Calculated properties

Formula	System	Method	Remark	Result
amorphous InGaZnO4 (cooled at 270 K/ps)	O atom (bonded to 3 In and 1 Zn; to 2 In, 1 Ga and 1 Zn without the defect; 2.38 Å from the defect) at an O vacancy holding two H (charge +2; as one H on metal and a hydroxyl; the missing O was bonded to 3 Zn; nearest metals Zn at 1.8 Å, Zn at 2.2 Å, Zn at 2.5 Å, Zn at 3.2 Å and In at 3.7 Å)	LAK on r²SCAN geometries	such values missed their lab check; a learned potential made the glass	NQCC C_Q for ¹⁷O 3.72 MHz
a-In–Ga–Zn–O with cation ratio In:Ga:Zn = 3:1:2	O atom (bonded to 3 In and 1 Zn; 3.19 Å from the defect) at an O vacancy holding one H (charge -1; as H on metal; the missing O was bonded to 3 In and 1 Zn; nearest metals In at 1.7 Å, In at 2.1 Å, In at 2.5 Å, In at 2.7 Å and Zn at 3.7 Å)	r2SCAN	such values missed their lab check; a learned potential made the glass; it may ionize in a larger cell; metals trap two of the electrons, and in HSE06 such forms are almost never as stable as charge +1	NQCC C_Q for ¹⁷O 2.27 MHz; electric-field-gradient (EFG) asymmetry η 0.76
amorphous In-Ga-O with In:Ga = 1:1	O atom (bonded to 4 In at 2.12 to 2.30 Å), defect-free, quenched sample 3	LAK on r²SCAN geometries	such values missed their lab check; a learned potential made the glass	NQCC C_Q for ¹⁷O 1.55 MHz
amorphous Ga-Zn-O with Ga:Zn = 2:1	O atom (bonded to 2 Ga and 1 Zn at 1.87 to 1.91 Å), defect-free, quenched sample 2	r2SCAN	such values missed their lab check; a learned potential made the glass	NQCC C_Q for ¹⁷O 5.22 MHz; electric-field-gradient (EFG) asymmetry η 0.47
a-In–Ga–Zn–O with cation ratio In:Ga:Zn = 1:2:1	O atom (bonded to 2 Ga and 1 Zn; 3.47 Å from the defect) at an O vacancy holding one H (charge +1; as H on metal; the missing O was bonded to 3 Ga; nearest metals Ga at 1.7 Å, Ga at 2.7 Å, Zn at 3.2 Å, Ga at 3.3 Å and Zn at 3.5 Å)	r2SCAN	such values missed their lab check; a learned potential made the glass	NQCC C_Q for ¹⁷O 5.09 MHz; electric-field-gradient (EFG) asymmetry η 0.54
a-In–Ga–Zn–O with cation ratio In:Ga:Zn = 2:1:1	O atom (bonded to 1 In and 2 Ga; 2.78 Å from the defect) at an O vacancy (charge +2; the missing O was bonded to 3 In; nearest metals In at 2.2 Å, In at 2.5 Å, Ga at 2.7 Å, Zn at 2.7 Å and Zn at 2.8 Å)	HSE06 on r²SCAN geometries	such values missed their lab check; a learned potential made the glass; includes a lasting rearrangement of the glass	NQCC C_Q for ¹⁷O 5.48 MHz
amorphous In-Ga-Zn oxide (In:Ga:Zn = 1:3:2)	O atom (bonded to 1 In, 2 Ga and 1 Zn; 3.57 Å from the defect) at interstitial H (charge -1; as H on metal; nearest metals Zn at 1.6 Å, Ga at 2.2 Å, Zn at 2.7 Å, Ga at 2.9 Å and In at 3.0 Å)	HSE06 on r²SCAN geometries	such values missed their lab check; a learned potential made the glass; usually not the lowest form at this charge	NQCC C_Q for ¹⁷O -1.91 MHz
amorphous In-Ga-Zn oxide (In:Ga:Zn = 1:3:6)	O atom (bonded to 1 In and 2 Zn; 2.99 Å from the defect) at an O vacancy holding two H (charge 0; as two H on metals; the missing O was bonded to 1 Ga and 3 Zn; nearest metals Zn at 2.0 Å, Zn at 2.1 Å, Ga at 2.6 Å, Zn at 2.8 Å and Zn at 3.3 Å)	r2SCAN	such values missed their lab check; a learned potential made the glass	NQCC C_Q for ¹⁷O 5.31 MHz; electric-field-gradient (EFG) asymmetry η 0.29
a-In–Ga–Zn–O with cation ratio In:Ga:Zn = 10:1:1	O atom (bonded to 2 In, 1 Ga and 1 Zn; 2.43 Å from the defect) at interstitial H (charge -1; as H on metal; nearest metals In at 1.9 Å, In at 1.9 Å, In at 2.4 Å, Zn at 2.7 Å and In at 3.0 Å)	HSE06 on r²SCAN geometries	such values missed their lab check; a learned potential made the glass; usually not the lowest form at this charge	NQCC C_Q for ¹⁷O 2.58 MHz
amorphous In-Zn-O with In:Zn = 1:1	O atom (bonded to 3 In and 1 Zn; 2.70 Å from the defect) at interstitial H (charge +1; as a hydroxyl; nearest metals Zn at 2.4 Å, In at 2.5 Å, Zn at 2.6 Å, In at 2.6 Å and In at 2.7 Å)	HSE06 on r²SCAN geometries	such values missed their lab check; a learned potential made the glass	NQCC C_Q for ¹⁷O -2.29 MHz
a-In–Ga–Zn–O with cation ratio In:Ga:Zn = 1:1:4	O atom (bonded to 1 Ga and 3 Zn; 3.17 Å from the defect) at interstitial H (charge -1; as H on metal; nearest metals Zn at 1.7 Å, In at 2.0 Å, Zn at 2.4 Å, Zn at 3.1 Å and Ga at 3.3 Å)	LAK on r²SCAN geometries	such values missed their lab check; a learned potential made the glass; usually not the lowest form at this charge	NQCC C_Q for ¹⁷O 2.22 MHz
a-In–Ga–Zn–O with cation ratio In:Ga:Zn = 3:1:1	O atom (bonded to 1 In, 1 Ga and 2 Zn; 3.30 Å from the defect) at interstitial H (charge +1; as a hydroxyl; nearest metals In at 2.6 Å, Zn at 2.7 Å, In at 2.7 Å, Ga at 2.7 Å and In at 2.8 Å)	LAK on r²SCAN geometries	such values missed their lab check; a learned potential made the glass	NQCC C_Q for ¹⁷O 1.35 MHz
amorphous In-Zn-O with In:Zn = 1:3	O atom (bonded to 1 In and 4 Zn; to 1 In and 3 Zn without the defect; 3.47 Å from the defect) at an O vacancy (charge 0; the missing O was bonded to 2 In and 2 Zn; nearest metals In at 1.4 Å, Zn at 2.1 Å, In at 2.7 Å, Zn at 3.2 Å and Zn at 3.3 Å)	HSE06 on r²SCAN geometries	such values missed their lab check; a learned potential made the glass; includes a lasting rearrangement of the glass	NQCC C_Q for ¹⁷O 2.98 MHz
amorphous In-Ga-O with In:Ga = 3:1	O atom (bonded to 2 In and 1 Ga; 2.75 Å from the defect) at an O vacancy holding one H (charge +1; as H on metal; the missing O was bonded to 3 In and 1 Ga; nearest metals Ga at 1.8 Å, In at 2.3 Å, In at 2.4 Å, In at 2.8 Å and In at 3.7 Å)	r2SCAN	such values missed their lab check; a learned potential made the glass	NQCC C_Q for ¹⁷O 4.17 MHz; electric-field-gradient (EFG) asymmetry η 0.36